DFT results

With DFT-PBEsol, we obtain for H_O in zircon-type LuVO4 (No. 141) (1 in every 24 substituted) an energy of substitution of 4.7 eV.
With DFT-PBEsol, we obtain for Al_Ga (site 2 of 5) in Y2PdGa7 (No. 115) (1 in every 28 substituted) a N(E) within ~0.4 eV of EF of 0.317 states/eV per atom.
Calculations on the (001) surface of SrMoF6 (Fm-3m) (13.0 Å film) with DFT-r2SCAN (remark: doubtful: the run may have ended in a false, metastable or unconverged electronic or spin state) yield an E_surf of 0.2 J/m².
Calculations on LiYS2 (No. 166) with DFT-r2SCAN yield a cell volume per atom of 20 Å³/atom.